{"compound": "Ga₃InSTe₃", "space_group": "P3m1, trigonal", "method": "PET-OMAD-S+D3(BJ) (machine-learned potential)", "shear modulus (Hill average) [GPa]": 20.16, "Young's modulus (Hill average) [GPa]": 50.85, "elastic constant C11 [GPa]": 76.76, "elastic constant C12 [GPa]": 24.79, "elastic constant C13 [GPa]": 15.99, "elastic constant C33 [GPa]": 57.31}
{"compound": "Br₆KNaPb₂", "space_group": "R3, rhombohedral", "method": "LC-ωPBE", "calculated smallest direct gap [eV]": 7.956}
{"compound": "In₂N₃Sc", "space_group": "P3m1, trigonal", "system": "-1% (0001) biaxial strain", "method": "HSE06", "calculated band gap [eV]": 1.6}
{"compound": "LuMgZn", "space_group": "P-62m, hexagonal", "method": "PBEsol", "volume [Å³ per atom]": 21}
{"compound": "GeSi₆Sn", "space_group": "P3m1, trigonal", "method": "GFN1-xTB (tight binding)", "volume [Å³ per atom]": 23}
{"compound": "BaCdPdSc", "space_group": "R3m, rhombohedral", "method": "MACE-MPA-0 (machine-learned potential)", "shear modulus (Hill average) [GPa]": 10.89, "Young's modulus (Hill average) [GPa]": 28.83, "elastic constant C11 [GPa]": 42.02, "elastic constant C12 [GPa]": 25.50, "elastic constant C13 [GPa]": 19.16, "elastic constant C33 [GPa]": 36.09}
{"compound": "C₂Er₂LaN", "space_group": "P-3m1, trigonal", "method": "MACE-MPA-0 (machine-learned potential)", "lowest optical phonon at the zone centre (negative if imaginary) [cm⁻¹]": 28.73}
{"compound": "Ag₂CdSe₃SiTe", "space_group": "Cm, monoclinic", "method": "PBEsol", "elastic Debye temperature [K]": 183.5}
{"compound": "HfSnZr", "space_group": "I4mm, tetragonal", "method": "PET-OMat-S (machine-learned potential)", "volume [Å³ per atom]": 22}
{"compound": "BrCl₂K", "space_group": "R-3m, rhombohedral", "system": "fixed RbBrCl₂ cell", "method": "PBEsol", "lowest optical phonon at the zone centre (negative if imaginary) [cm⁻¹]": 38.35, "mean electronic relative permittivity": 3.284, "long-wavelength refractive index (mean over directions)": 1.812, "birefringence (extraordinary less ordinary index)": 0.597}
{"compound": "palmierite-type O₈Sr₃V₂", "system": "-1.5% (10-10) biaxial strain", "method": "PBEsol", "remark": "without LO-TO splitting", "highest zone-center phonon frequency [cm⁻¹]": 906}
{"compound": "Fe₅HfS₆", "space_group": "P-31m, trigonal", "method": "PBEsol", "remark": "not the ground state", "density of states within about 0.4 eV of the Fermi level [states/eV per atom]": 0.858, "spin polarisation near the Fermi level [%]": -24.62, "highest zone-centre vibration of the computed cell [cm⁻¹]": 399.0, "largest spin moment on one atom [μB]": 2.528}
{"compound": "RbSr2TaO5", "space_group": "Immm", "method": "PBEsol", "bulk modulus [GPa]": 105}
{"compound": "AlBiGa₂In₃P₅", "space_group": "Cm, monoclinic", "method": "PET-OMAD-S+D3(BJ) (machine-learned potential)", "formation energy [eV per atom]": -0.2}
{"compound": "GeIrLa", "space_group": "P4/nmm, tetragonal", "method": "vdW-DF3-opt1", "volume [Å³ per atom]": 21}
{"compound": "ScMoB2", "space_group": "Amm2", "method": "r²SCAN+D3(BJ)", "volume [Å³ per atom]": 11}
{"compound": "AgH₆LiNaRh", "space_group": "P3m1, trigonal", "method": "PBEsol+DMFT", "largest lasting moment of a d shell in the paramagnet [μB]": 0.000, "largest instantaneous moment of a d shell [μB]": 1.054}
{"compound": "CdSeTe₄Zn₄", "space_group": "Imm2, orthorhombic", "method": "PBEsol", "elastic Debye temperature [K]": 216.4}
{"compound": "Ag₂AsBiO₆", "space_group": "C2, monoclinic", "system": "ε_[100] = -1.2%, uniaxial", "method": "PET-OMat-S (machine-learned potential)", "remark": "without LO-TO splitting", "highest zone-center phonon frequency [cm⁻¹]": 593}
{"compound": "Bi₃GaIn₂", "space_group": "I-4m2, tetragonal", "method": "PET-OMat-S (machine-learned potential)", "volume [Å³ per atom]": 38}
{"compound": "H₃Li₃P₂", "space_group": "Pm, monoclinic", "method": "LDA", "remark": "doubtful: it includes the strain energy of another functional's geometry", "formation energy [eV per atom]": -0.4}
{"compound": "CsKLi₂O₂", "space_group": "Cm, monoclinic", "method": "r2SCAN", "calculated band gap [eV]": 2.5}
{"compound": "GeLa₂Ru₂Si", "space_group": "P4mm, tetragonal", "system": "at 4 GPa", "method": "r2SCAN", "density of states within about 0.2 eV of the Fermi level [states/eV per atom]": 0.731}
{"compound": "CrCu₅", "space_group": "Cmmm, orthorhombic", "method": "r2SCAN", "volume [Å³ per atom]": 12}
{"compound": "PbS₃TeZn₃", "space_group": "P3m1, trigonal", "system": "fixed HgZn₃S₃Te cell", "method": "PET-MAD-S 1.6 (machine-learned potential)", "lowest optical phonon at the zone centre (negative if imaginary) [cm⁻¹]": -36.04}
{"compound": "half-Heusler PtSbY", "method": "PET-OMat-S (machine-learned potential)", "formation energy [eV per atom]": -1.2}
{"compound": "D022 TaPt3", "space_group": "I4/mmm", "method": "PBEsol", "elastic constant C13 [GPa]": 233.4, "elastic constant C33 [GPa]": 418.6, "elastic constant C44 [GPa]": 157.0, "Poisson's ratio (Hill average)": 0.314, "longitudinal speed of sound in a polycrystal [km/s]": 4.727, "transverse speed of sound in a polycrystal [km/s]": 2.463}
{"compound": "H₄KNaRb₂", "space_group": "Cmmm, orthorhombic", "method": "rev-vdW-DF2", "mean electron effective mass [electron masses]": 0.51}
{"compound": "OPYZn", "space_group": "R-3m, rhombohedral", "system": "sheared by +4.5% between the [1-100] and [11-20] axes", "method": "r2SCAN", "lowest optical phonon at the zone centre (negative if imaginary) [cm⁻¹]": 85.71}
{"compound": "SSc₄Se₃Te₂", "space_group": "C2, monoclinic", "system": "fixed Y₄Se₃STe₂ cell", "method": "HSE06", "mean distance to the nearest neighbour [Å]": 2.760, "mean distance from the Sc site to its 6 nearest neighbours [Å]": 2.874}
{"compound": "Cd₂SiSnSr", "space_group": "I4mm, tetragonal", "method": "HSE06", "volume [Å³ per atom]": 26}
{"compound": "C₃GaNSn₃", "space_group": "Pm, monoclinic", "method": "HSE06", "calculated band gap [eV]": 1.4}